Computed values

Cu on Zn's site next to interstitial Li in wurtzite ZnO (P63mc) (charge +1, spin 1/2, about C1 symmetry, nucleus: Cu with 4 O at 1.87 to 2.29 Å and 1 Li at 2.41 Å, part of the defect and with the most spin) was studied in HSE06 (remark: transition-metal guests' couplings missed their lab check; much of the isotropic part may be the PAW potential's error; the orbital term is left out, and may be large), where its isotropic hyperfine coupling constant a_iso for ⁶³Cu equals -172 MHz.
An O atom (bonded to 2 In and 2 Zn at 1.95 to 2.21 Å) in a-In-Zn-O (cation ratio In:Zn = 1:5) (undefected host, quenched structure no. 6) was studied in LAK on r2SCAN geometries (remark: such values missed their lab check; a learned potential made the glass; the sign means little, as η is near 1), where its C_Q(¹⁷O) equals -2.12 MHz.
gaseous Pd(O2CH)2 (name: bis(formato)palladium) was studied in G0W0@ωB97X-D3(BJ)//ωB97X-D3(BJ) (remark: not checked against measurements), where its binding energy of the occupied level numbered 19 from the HOMO, degenerate sets counted once equals 34.2 eV.
Within rev-vdW-DF2//r2SCAN+rVV10, the etch reaction 1/2 Ga2O3(s) + 3 HCl(g) + 2 THF(g) → GaCl3(THF)2(g) + 1.5 H2O(g) of periodic bulk crystal of Ga2O3 (C2/m) (remark: only r2SCAN+rVV10 has a lab check's verdict) is found to have an overall reaction energy per atom removed of -1.72 eV.
Within rev-vdW-DF2, dissociation of adsorbed Si2H6 into SiH3SiH2* and H* on Si-terminated CoSi2(111) bearing 3.6 CO per nm² (surface cell area 1.12 nm²) (remark: this method missed its lab check on clean surfaces' barriers; an adsorbed state may be short-lived) is found to have a reverse E_a relative to isolated adsorbed products of 1.10 eV.
Within PBEsol, zinc blende Al0.67Sc0.33N with As on 4.17% of the anion sites (fully relaxed, single Al32Sc16N46As2 SQS) (remark: the same calculation in HSE06 missed its lab check) is found to have a calculated electronic band gap (counting any defect levels) of 1.90 eV.
N on O's site next to N on O's site in monoclinic ZrO2 (P21/c) (charge +2, spin 1, on the O site with 3 Zr at a mean 2.09 Å and the O site with 3 Zr at a mean 2.09 Å, about C1 symmetry) was studied in DD-PBE0 on HSE06 geometries (remark: the ground state is unsure), where its sum of N atomic spin populations equals 1.56 electrons, its sum of O atomic spin populations equals 0.20 electrons and its sum of Zr atomic spin populations equals 0.24 electrons.
Within HSE06 ΔSCF on r2SCAN+rVV10 geometries, a surface Al atom (bonded to 3 O, and to Cl of the adsorbate; 0.5 Å above the adsorbate-free surface's top heavy atom) beside reacted SiMe2Cl2 (split into C2H6ClSi (on O) and Cl (on Al)) on Al2O3(0001) (α phase, clean surface) (adsorbed at an areal density of 0.73/nm²) (remark: its lab check passed, but had no case like this; its calibration, in a metal, may not carry over; other products may be lower) is found to have a BE(Al 2p3/2) relative to E_vac of the surface prior to adsorption (single-line experimental calibration) of 77.84 eV.
Within r2SCAN+rVV10, the band of the bend of OH bonded to two Hf (mixed with the antisymmetric Mo-O stretch of O bonded to Hf and Mo; the 3rd highest in wavenumber of 4 such; one mode per cell) at the reacting site before the step O-H* + O-MoO2Cl* → (O)2MoO2* + HCl (earlier: MoO2Cl2 binds at O-H and loses Cl as HCl) on hydroxylated monoclinic HfO2(-111) with terminal and bridging OH densities of 2.3 and 2.3 nm⁻² respectively (cell area 1.3 nm²) (remark: such values missed their lab check in r2SCAN+rVV10; other bonds also changed, which the equation doesn't show) is found to have an ω_harm of 843 cm-1 and a vibrational wavenumber in the harmonic approximation with hydrogen exchanged for deuterium of 617 cm-1.
An O atom (bonded to 3 In and 1 Ga; 3.31 Å from the defect) at interstitial H (charge -1; as H on metal; nearest metals Ga at 1.7 Å, In at 1.9 Å, In at 2.9 Å, In at 3.2 Å and Ga at 3.6 Å) in amorphous In-Ga oxide (In:Ga = 2:1) was studied in r²SCAN (remark: not checked against measurements; a learned potential made the glass; usually not the lowest form at this charge; without the cell's charged background, about 0.2 eV higher per unit of positive charge; with the core hole its sign may differ), where its O 1s XPS binding energy shift (initial-state approximation) referenced to the mean of all O sites in the defect-free film equals 0.06 eV and its ΔE_B(O 1s, initial state) with respect to the same site in the defect-free cell equals 0.02 eV.
a cluster of 4 Ni atoms on the clean rutile TiO2(110) surface (lowest-energy 3D or upright configuration) was studied in r2SCAN+rVV10 (remark: depends on the slab's thickness), where its minimum intra-cluster Ni-Ni bond length equals 2.23 Å, its shortest bond length to surface O equals 1.95 Å, its total Bader charge of the cluster equals 1.28 e, its net Hirshfeld spin moment of the cluster equals 3.2 Bohr magnetons and its cluster adhesion energy referenced to the unrelaxed gas-phase cluster in its supported shape (positive means bound) equals 5.80 eV.
A Ga atom (bonded to 4 O; 3.80 Å from the defect) at an O vacancy (charge 0; the missing O was bonded to 1 Ga and 3 Zn; nearest metals Ga at 1.5 Å, Zn at 1.6 Å, Zn at 2.7 Å, Zn at 2.8 Å and Zn at 3.1 Å) in amorphous Ga-Zn oxide (Ga:Zn = 1:5) was studied in LAK on r2SCAN geometries (remark: such values missed their lab check; a learned potential made the glass), where its ⁷¹Ga C_Q equals 16.8 MHz.
An O atom (of a hydroxyl; neighbours Ga at 1.85 Å (which has 4 O), In at 2.20 Å (6 O); H at 1.003 Å; 1.0 Å from the defect) at interstitial H (charge +1; as a hydroxyl; nearest metals Ga at 2.4 Å, Ga at 2.5 Å, In at 2.6 Å, Ga at 2.9 Å and In at 3.3 Å) in a-In-Ga-O (cation ratio In:Ga = 1:2) was studied in r²SCAN (remark: not checked against measurements; a learned potential made the glass; includes a lasting rearrangement of the glass; without the cell's charged background, about 0.2 eV higher per unit of positive charge; with the core hole its sign may differ), where its O 1s XPS binding energy shift (initial-state approximation) referenced to the mean of all O sites in the defect-free film equals 0.18 eV and its ΔE_B(O 1s, initial state) with respect to the same site in the defect-free cell equals -0.10 eV.
Within PBEsol, hexagonal cobalt metal (P63/mmc) ((11-22)[-1-123] shear loading, all other σ_ij = 0) is found to have a strain energy at 1.4% shear strain of 0.9 meV atom⁻¹, a strain energy at 3.5% shear strain of 5.5 meV atom⁻¹, a strain energy at 7% shear strain of 21.3 meV atom⁻¹, a strain energy at 10.5% shear strain of 45.3 meV atom⁻¹, a strain energy at 12.2% shear strain of 59.5 meV atom⁻¹ and a strain energy at 14% shear strain of 74.3 meV atom⁻¹.
Within r2SCAN+rVV10, wurtzite AlN with Ca on 8.33% of the cation sites and Zr on 8.33% of the cation sites ((0001) film at +2% biaxial strain, one quasi-random Al40Ca4Zr4N48 cell, uniform polarization reversal through the layered hexagonal structure) is found to have an average displacement of the anions with respect to the cations of 1.042 Å and a path-averaged effective charge of an anion of -3.06 e.
Within HSE06 on r2SCAN geometries, an In atom (neighbours O at 2.08, 2.17, 2.19, 2.27 and 2.47 Å; nearest metal Ga at 2.97 Å; 1.94 Å from the defect) at an O vacancy with one H 2.3 Å away (charge 0; as H on metal; the missing O was bonded to 2 In and 1 Ga; the metals nearest to the vacant site are Ga at 1.6 Å, In at 1.9 Å, In at 3.3 Å, In at 3.4 Å and Ga at 3.6 Å) in amorphous oxide with a metal composition of In:Ga:Zn = 2:3:1 (remark: a learned potential made the glass; this form is never the stable one in HSE06) is found to have a s-orbital spin population in the atom's PAW sphere of 0.074 electrons, a l = 1 projected spin population in the atom's PAW augmentation sphere of 0.060 electrons and a d-orbital spin population in the atom's PAW sphere of 0.016 electrons.